H2 adsorbed on Si-terminated PtSi(011) (axes b < a < c) precovered with 5.1 CH3 per nm², 1.58 nm² cell by rev-vdW-DF2 -> r(H–H) within the adsorbate 0.75 angstrom